Simulation summary

compound; symmetry; theory; result
LaFeBC; P4/nmm; DFT (r2SCAN); "mean Bader charge (La) 1.66 e; mean Bader charge (Fe) 0.29 e; mean Bader charge (B) 0.17 e; mean Bader charge (C) -2.12 e"
Rb2MnI6; Fm-3m; r²SCAN+U+rVV10; "mean Bader charge (Rb) 0.85 e; mean Bader charge (Mn) 1.18 e; mean Bader charge (I) -0.48 e"